Formula & Space group & Case & Theory & Remark & Result \\
\hline
Ag₆AsPS₈ & Pm & uniaxial strain ε = -0.8% along [100] & CHGNet 0.3.0 (machine-learned potential) & - & volume 23 Å³/atom \\
VZnZr₂ & P4/mmm & - & PBEsol & - & C13 97.45 GPa; C33 138.1 GPa; C44 50.29 GPa; Drude ħω_p (rms average over x, y and z) 4.491 eV; unscreened plasma energy in the basal plane 4.774 eV; Drude plasma frequency for light polarized along c 3.862 eV \\
CdMgS₃Sn & P3m1 & - & r2SCAN & - & me* 0.29 m0 \\
IrPt7 & Fm-3m & - & PBEsol & - & room-temperature resistivity 12 μΩ-cm \\
ordered In₀.₅Al₀.₂₅Ga₀.₂₅P₀.₅Sb₀.₅ & Cm & biaxial ε∥ = -0.8%, (010) plane & HSE06 & without LO-TO splitting & highest Γ-point phonon frequency 370 1/cm \\
Co₂HfSi₂ & I4/mmm & - & r²SCAN+SOC & - & D(E) averaged from about 0.2 eV below to about 0.2 eV above EF 0.425 states/eV per atom \\
HfMoPt₄ & Pmmm & - & optB86b-vdW & doubtful: it includes the strain energy of another functional's geometry & formation energy -0.7 eV/atom \\
GaRhS & Pmn2₁ & uniaxial strain ε = -2% along [010] & rMS-RPBEl & - & energy relative to the unstrained structure 4.102 meV per atom; σ (uniaxial, tension positive) -3.838 GPa \\
AlIr₂YZr & I-4m2 & - & r2SCAN & - & volume 20 Å³/atom \\
In2GaN3 & Pm & - & SevenNet-0 (machine-learned potential) & - & G_VRH 57.35 GPa; Hill Young's modulus EH 149.6 GPa; Poisson's ratio (Hill) 0.304; Vickers hardness (empirical model) 8.660 GPa; vL (polycrystal) 5.618 km s⁻¹; aggregate shear-wave velocity VS 2.979 km s⁻¹ \\
Hf₃P₄ & I-43d & - & r2SCAN & - & volume 17 Å³/atom \\
Au₂In₂Sn & P-3m1 & - & mBEEF & - & volume 23 Å³/atom \\
CaCd₂Te₅Zn₂ & Imm2 & - & PET-OMat-S (machine-learned potential) & - & formation energy -0.6 eV/atom \\
RhV₈ & I4/mmm & +2.4% strain along the [001] axis, no transverse cell relaxation & r²SCAN+SOC & - & D(E) averaged from about 0.2 eV below to about 0.2 eV above EF 1.115 states/eV per atom \\
NPdTi₂ & R-3m & - & HSE12+SOC & - & calculated VBM–CBM gap 0.0 eV \\
Al₅Ta₃ & Cmmm & - & PBEsol & - & wavenumber of the lowest-lying optical phonon at the Brillouin zone centre (negative if imaginary) 94.94 1/cm; dimensionless electron–phonon coupling λel-ph 0.400; mean free path of electrons at 300 K 8.059 nm \\